Calculated properties

reaction of the F⁻ anion with Ti(OH)3–OTi(OH)3 (model compound for TiO2) that cleaves the Ti–O linkage in water, plus 3 explicit H2O, etchant conc. 1 M, route beginning with attachment of the incoming group to the metal | ωB97M-V/SMD//B3LYP-D4 (remark: this method missed its lab check; includes the metal's uptake of water; the metal may hold too few waters; forms with a further bridge, which can be much lower, were left out) | ΔEel(separated reactants → reactant complex): -78.7 kJ mol⁻¹ | electronic energy of the first transition state (Ti-F bond formation) relative to the separated reactants: -68.2 kJ mol⁻¹ | relative electronic energy of the intermediate with the bond uncleaved and a new ligand other than water at the metal center (separated reactants = 0): -112.8 kJ mol⁻¹ | second-step (Ti–O bond scission) transition-state electronic energy relative to the reactants at infinite separation: -64.1 kJ mol⁻¹ | electronic energy of the product complex relative to the isolated reactants: -73.6 kJ mol⁻¹
silanol-terminated SiO2 (α-cristobalite, (101) face) with 4.9 single ≡Si–OH sites per nm², Ga atom (in C6H19GaHfN3O2; bonded to 2 O, and to 2 O of the surface) of the adsorbed product of the step Ga-O-H* + Hf(NMe2)4 → Ga-O-Hf(NMe2)3* + HNMe2 (earlier: GaMe3 binds at O-H and loses Me as CH4, then H2O replaces the grafted group's Me with OH, releasing CH4 (twice)), 0.61 nm⁻² coverage | PBEsol ΔSCF on r2SCAN+rVV10 geometries (remark: its lab check passed, but had no case like this; its calibration, in a metal, may not carry over; the product may have lower forms) | gallium 2p3/2 ionisation energy referred to the adsorbate-free surface's vacuum level after calibration against a single measured line: 1123.53 eV